DFT results

Within r2SCAN, a Ga atom (with a share of the trapped electrons; neighbours O at 1.86, 1.87 and 1.91 Å; nearest metal Zn at 2.70 Å; 1.61 Å from the defect) at an O vacancy (charge 0; the missing O was bonded to 2 Ga and 1 Zn; nearest metals Zn at 1.6 Å, Ga at 1.6 Å, Ga at 1.6 Å, Ga at 3.1 Å and Ga at 3.3 Å) in a-InGaZnO (In:Ga:Zn = 1:2:1) (remark: such values missed their lab check; a learned potential made the glass) is found to have a ⁷¹Ga quadrupolar coupling constant C_Q of 8.8 MHz and an asymmetry parameter of the nuclear quadrupole interaction of 0.55.
A Ga atom (bonded to 4 O; 2.21 Å from the defect) at interstitial H (charge +1; as a hydroxyl; nearest metals Ga at 2.2 Å, Zn at 2.3 Å, Zn at 2.4 Å, In at 3.1 Å and Ga at 3.1 Å) in low-density amorphous InGaZnO4 (4.75 g/cm³) was studied in LAK on r2SCAN geometries (remark: such values missed their lab check; a learned potential made the glass; includes a lasting rearrangement of the glass), where its ⁷¹Ga quadrupolar coupling constant C_Q equals 19.9 MHz.
A Ga atom (bonded to 5 O; 3.66 Å from the defect) at interstitial H (charge +1; as a hydroxyl; nearest metals Ga at 2.4 Å, In at 2.5 Å, Ga at 2.5 Å, Zn at 2.6 Å and Ga at 2.9 Å) in a-InGaZnO (In:Ga:Zn = 2:2:1) was studied in LAK on r2SCAN geometries (remark: such values missed their lab check; a learned potential made the glass), where its ⁷¹Ga quadrupolar coupling constant C_Q equals -8.4 MHz.
A Ga atom (bonded to 3 O; to 4 O without the defect; 1.26 Å from the defect) at an O vacancy holding one H (charge -1; as H on metal; the missing O was bonded to 2 Ga and 2 Zn; nearest metals Ga at 1.3 Å, Zn at 1.8 Å, Zn at 2.0 Å, Zn at 3.1 Å and Ga at 3.6 Å) in a-InGaZnO (In:Ga:Zn = 1:3:6) was studied in HSE06 on r2SCAN geometries (remark: such values missed their lab check; a learned potential made the glass; metals trap two of the electrons, and in HSE06 such forms are almost never as stable as charge +1; includes a lasting rearrangement of the glass), where its ⁷¹Ga quadrupolar coupling constant C_Q equals -32.3 MHz.
A Ga atom (bonded to 4 O; 2.78 Å from the defect) at interstitial H (charge +1; as a hydroxyl; nearest metals In at 2.6 Å, In at 2.7 Å, Ga at 2.8 Å, In at 2.8 Å and Ga at 2.9 Å) in amorphous indium gallium oxide with an atomic In:Ga ratio of 1:1 was studied in LAK on r2SCAN geometries (remark: such values missed their lab check; a learned potential made the glass), where its ⁷¹Ga quadrupolar coupling constant C_Q equals -13.4 MHz.
Within LAK on r2SCAN geometries, a Ga atom (with a share of the trapped electrons; neighbours O at 1.83, 1.88 and 2.03 Å; nearest metal In at 2.70 Å; 2.69 Å from the defect) at an O vacancy holding one H (charge -1; as H on metal; the missing O was bonded to 1 In and 2 Ga; nearest metals Ga at 1.8 Å, In at 2.0 Å, Ga at 2.7 Å, Ga at 3.0 Å and Ga at 3.5 Å) in amorphous indium gallium oxide with an atomic In:Ga ratio of 3:1 (remark: such values missed their lab check; a learned potential made the glass; it may ionize in a larger cell; metals trap two of the electrons, and in HSE06 such forms are almost never as stable as charge +1) is found to have a ⁷¹Ga quadrupolar coupling constant C_Q of 23.6 MHz and an asymmetry parameter of the nuclear quadrupole interaction of 0.32.
Within LAK on r2SCAN geometries, a Ga atom (bonded to 4 O; 3.89 Å from the defect) at interstitial H (charge -1; as H on metal; nearest metals Zn at 1.6 Å, Zn at 1.7 Å, Zn at 2.9 Å, Ga at 3.0 Å and Zn at 3.2 Å) in amorphous gallium zinc oxide with an atomic Ga:Zn ratio of 1:2 (remark: such values missed their lab check; a learned potential made the glass; usually not the lowest form at this charge) is found to have a ⁷¹Ga quadrupolar coupling constant C_Q of -9.8 MHz.
Within HSE06 on r2SCAN geometries, a Ga atom (bonded to 4 O; 3.05 Å from the defect) at an O vacancy (charge 0; the missing O was bonded to 1 Ga and 3 Zn; nearest metals Zn at 1.4 Å, Ga at 1.6 Å, Zn at 2.0 Å, Zn at 2.0 Å and Ga at 3.1 Å) in amorphous In-Ga-Zn oxide (In:Ga:Zn = 1:3:2) (remark: such values missed their lab check; a learned potential made the glass) is found to have a ⁷¹Ga quadrupolar coupling constant C_Q of 14.7 MHz.
A Ga atom (with a share of the trapped electrons; neighbours O at 1.84, 1.89 and 1.93 Å; nearest metal Ga at 2.49 Å; 1.61 Å from the defect) at an O vacancy (charge 0; the missing O was bonded to 3 Ga; nearest metals Ga at 1.6 Å, Ga at 1.6 Å, Ga at 3.0 Å, Ga at 3.1 Å and Ga at 3.8 Å) in Ga2O3 in the amorphous state was studied in r2SCAN (remark: such values missed their lab check; a learned potential made the glass), where its ⁷¹Ga quadrupolar coupling constant C_Q equals 17.7 MHz and its asymmetry parameter of the nuclear quadrupole interaction equals 0.73.
Within LAK on r2SCAN geometries, a Ga atom (bonded to 4 O; to 5 O without the defect; 2.11 Å from the defect) at an O vacancy (charge +2; the missing O was bonded to 4 Ga; nearest metals Ga at 2.1 Å, Ga at 2.1 Å, Ga at 2.1 Å, Ga at 2.2 Å and Ga at 3.3 Å) in amorphous indium gallium oxide with an atomic In:Ga ratio of 1:2 (remark: such values missed their lab check; a learned potential made the glass) is found to have a ⁷¹Ga quadrupolar coupling constant C_Q of 18.1 MHz.
A Ga atom (with a share of the trapped electrons; neighbours O at 1.88, 1.92 and 2.02 Å; nearest metal Ga at 2.48 Å; 2.39 Å from the defect) at interstitial H (charge -1; as a hydroxyl; nearest metals Ga at 2.4 Å, Ga at 2.4 Å, In at 2.5 Å, In at 2.6 Å and Ga at 3.0 Å) in amorphous indium gallium oxide with an atomic In:Ga ratio of 1:5 was studied in LAK on r2SCAN geometries (remark: such values missed their lab check; a learned potential made the glass; metals trap two of the electrons, and in HSE06 such forms are almost never as stable as charge +1), where its ⁷¹Ga quadrupolar coupling constant C_Q equals -25.1 MHz and its asymmetry parameter of the nuclear quadrupole interaction equals 0.84.
Within HSE06 on r2SCAN geometries, a Ga atom (bonded to 4 O at 1.81 to 1.92 Å) in amorphous indium gallium oxide with an atomic In:Ga ratio of 2:1 (no defects, quench #1) (remark: such values missed their lab check; a learned potential made the glass) is found to have a ⁷¹Ga quadrupolar coupling constant C_Q of -25.0 MHz.
Within r2SCAN with semicore states, a Ga atom (bonded to 4 O at 1.79 to 1.95 Å) in amorphous In-Ga-Zn oxide (In:Ga:Zn = 3:1:2) (defect-free, quenched sample 4) (remark: such values missed their lab check; a learned potential made the glass) is found to have a ⁷¹Ga quadrupolar coupling constant C_Q of 26.4 MHz.
A Ga atom (bonded to 4 O at 1.84 to 1.86 Å) in a-InGaZnO (In:Ga:Zn = 2:1:3) (no defects, quench #2) was studied in r2SCAN with semicore states (remark: such values missed their lab check; a learned potential made the glass), where its ⁷¹Ga quadrupolar coupling constant C_Q equals -9.1 MHz.
A Ga atom (bonded to 4 O; 3.78 Å from the defect) at an O vacancy holding one H (charge +1; as H on metal; the missing O was bonded to 2 Ga and 2 Zn; nearest metals Ga at 1.8 Å, Zn at 2.1 Å, Ga at 2.4 Å, Zn at 2.6 Å and Ga at 3.4 Å) in amorphous gallium zinc oxide with an atomic Ga:Zn ratio of 2:1 was studied in r2SCAN (remark: such values missed their lab check; a learned potential made the glass), where its ⁷¹Ga quadrupolar coupling constant C_Q equals 28.4 MHz and its asymmetry parameter of the nuclear quadrupole interaction equals 0.72.
A Ga atom (bonded to 4 O; 3.42 Å from the defect) at interstitial H (charge -1; as H on metal; nearest metals Zn at 1.8 Å, In at 1.9 Å, Ga at 2.9 Å, Zn at 3.1 Å and In at 3.1 Å) in a-InGaZnO (In:Ga:Zn = 3:2:1) was studied in HSE06 on r2SCAN geometries (remark: such values missed their lab check; a learned potential made the glass; usually not the lowest form at this charge), where its ⁷¹Ga quadrupolar coupling constant C_Q equals -21.9 MHz.